Computed values

When Ti₃AlC [Pm3̄m] is calculated with PBEsol+DMFT, the largest lasting magnetic moment of any d shell in the paramagnetic regime is 0.107 Bohr magnetons, the maximum equal-time d-shell moment is 1.601 Bohr magnetons and the quasiparticle mass enhancement factor m*/mb is 1.180. We ran PBEsol+DMFT on In₂Ti₂O₇ [C2/m] and found that its largest lasting magnetic moment of any d shell in the paramagnetic regime is 0.000 Bohr magnetons and its maximum equal-time d-shell moment is 1.194 Bohr magnetons. When FeCoPt₂Ni₄ [C222] is calculated with PBEsol+DMFT, the largest lasting magnetic moment of any d shell in the paramagnetic regime is 2.665 Bohr magnetons and the maximum equal-time d-shell moment is 2.864 Bohr magnetons. When Sc₂NiIn [P4/mmm] is calculated with PBEsol+DMFT, the largest lasting magnetic moment of any d shell in the paramagnetic regime is 0.071 Bohr magnetons, the maximum equal-time d-shell moment is 1.008 Bohr magnetons and the quasiparticle mass enhancement factor m*/mb is 1.097. We ran PBEsol+DMFT on Nb₄Mo₃Pt [Pmmm] and found that its largest lasting magnetic moment of any d shell in the paramagnetic regime is 0.101 Bohr magnetons, its maximum equal-time d-shell moment is 1.727 Bohr magnetons and its quasiparticle mass enhancement factor m*/mb is 1.093. When LaCoBN [P4/nmm] is calculated with PBEsol+DMFT, the largest lasting magnetic moment of any d shell in the paramagnetic regime is 0.086 Bohr magnetons, the maximum equal-time d-shell moment is 1.406 Bohr magnetons and the quasiparticle mass enhancement factor m*/mb is 1.203. We ran PBEsol+DMFT on WRu₃Si₂ [P4/mmm] and found that its largest lasting magnetic moment of any d shell in the paramagnetic regime is 0.062 Bohr magnetons, its maximum equal-time d-shell moment is 1.447 Bohr magnetons and its quasiparticle mass enhancement factor m*/mb is 1.062. When Ti₂N [R3̄m] is calculated with PBEsol+DMFT, the largest lasting magnetic moment of any d shell in the paramagnetic regime is 0.130 Bohr magnetons, the maximum equal-time d-shell moment is 1.554 Bohr magnetons and the quasiparticle mass enhancement factor m*/mb is 1.210.